{"formula": "alpha-NbPt3", "xc": "r2SCAN", "shear modulus μ [GPa]": 90, "Young's modulus of elasticity [GPa]": 244}
{"formula": "orthorhombic Na2MgI2Br2", "sg": "Cmmm", "xc": "r²SCAN+rVV10", "cell volume per atom [Å³/atom]": 31}
{"formula": "Nb48CuC24", "sg": "P-31m", "case": "no spin", "xc": "r2SCAN", "cell volume per atom [Å³/atom]": 14}
{"formula": "cubic RbPtSb", "sg": "P213", "case": "(110) face, slab: large", "xc": "the study of adsorption in BEEF-vdW (on RPBE's structures)", "Bayesian error estimate σ for the adsorption energy of hydrogen (BEEF-vdW) [eV]": 0.10, "BEEF-vdW ensemble standard deviation of the CO adsorption energy [eV]": 0.15, "BEEF-vdW ensemble uncertainty in the adsorption energy difference between H and CO [eV]": 0.09}
{"formula": "orthorhombic AcSBr", "sg": "Pnma", "case": "(100) face", "xc": "r²SCAN+rVV10", "ionisation energy [eV]": 6.2}
{"formula": "trigonal PtTe5", "sg": "P-3m1", "xc": "r²SCAN+D4", "formation energy from the elements [eV/atom]": -0.2}
{"formula": "rhombohedral Mg2Pt2SnO6(OH)4", "sg": "R-3", "xc": "r2SCAN", "total magnetic moment per atom [μB/atom]": 0.0}
{"formula": "Ca2YNbO6", "sg": "P21/c", "xc": "r2SCAN", "cell volume per atom [Å³/atom]": 13}
{"formula": "monoclinic KCa2La2Fe2TiSbO12", "sg": "P21", "xc": "r2SCAN", "largest atomic magnetic moment [μ_B]": 3.38, "magnetization [T]": 0.00, "lowest energy among non-FM spin configurations, referenced to FM [meV per magnetic atom]": -84}
{"formula": "α-Si3N4", "sg": "P31c", "case": "(10-10) surface", "experiment": "Si3N4 (phase not stated): mean surface energy = 1.8 J/m² (clean powder)", "xc": "r2SCAN", "specific surface energy [J/m2]": 3.0}
{"formula": "orthorhombic ScSbO4", "sg": "Pnc2", "case": "(110) face", "xc": "r²SCAN+rVV10", "remark": "a learned potential puts a cut that couldn't be used 0.38 J/m² lower", "ionization energy (IE) calculated with a semilocal XC functional [eV]": 7.07, "CBM depth below vacuum (semi-local functional) [eV]": 3.82}
{"formula": "cubic ordered Sn0.125Ge0.875", "sg": "P-43m", "case": "(210) face", "xc": "r²SCAN+rVV10", "specific surface energy [J/m2]": 1.1}